Compound & Space group & System & Theory & Remark & Result & measured \\
\hline
Li$_{2}$PbNb$_{2}$O$_{7}$ & I4/mmm & - & DFT (LDA) & - & hole effective mass (harmonic mean over directions) 1.027 m_0 & - \\
Sr2TiSnO6 & P4/mmm & at 4 GPa & vdW-DF-C09 & doubtful & hole effective mass (harmonic mean over directions) 1.242 m_0 & - \\
HfZrGe$_{2}$O$_{8}$ & I$\bar{4}$ & - & revTPSS & doubtful & hole effective mass (harmonic mean over directions) 1.401 m_0 & - \\
Pb6CdZnSe8 & P2/m & - & GLLB-SC & - & hole effective mass (harmonic mean over directions) 0.256 m_0 & - \\
SnWO5 & Pm & - & DFT-PBEsol & doubtful & hole effective mass (harmonic mean over directions) 2.101 m_0 & - \\
33R-SiC & - & uniaxially strained by +1.5% along [11$\bar{2}$0] & GFN1-xTB (tight binding) & - & hole effective mass (harmonic mean over directions) 0.883 m_0 & unstrained SiC (phase not stated): hole mass 1 m_e \\
SnSiO$_{4}$ & P2$_{1}$/c & +2.4% biaxial (001) strain at constant perpendicular cell length & DFT-r2SCAN & - & hole effective mass (harmonic mean over directions) 1.515 m_0; strain energy 16.97 meV/atom; mean in-plane stress σ$_{∥}$ (positive = tensile) 11.47 GPa & - \\
PbFe$_{2}$HfO$_{6}$ & R3 & - & DFT-PBEsol & doubtful & hole effective mass (harmonic mean over directions) 2.108 m_0 & - \\
GeSi$_{5}$N$_{8}$ & I$\bar{4}$ & -1% equibiaxial strain in (110) & GLLB-SC & doubtful & hole effective mass (harmonic mean over directions) 1.620 m_0 & - \\
WMoS$_{2}$Se$_{2}$ & Pm & -4.5% equibiaxial strain in (001) & revPBE & - & hole effective mass (harmonic mean over directions) 1.065 m_0 & - \\
YSc$_{3}$InN$_{5}$ & Cm & - & mBJ & - & hole effective mass (harmonic mean over directions) 0.721 m_0 & - \\
Y$_{3}$TaO$_{7}$ & Cmcm & -1% equibiaxial strain in (001) & DFT-PBE & - & hole effective mass (harmonic mean over directions) 1.742 m_0; strain energy 2.569 meV/atom; mean in-plane stress σ$_{∥}$ (positive = tensile) -2.866 GPa & - \\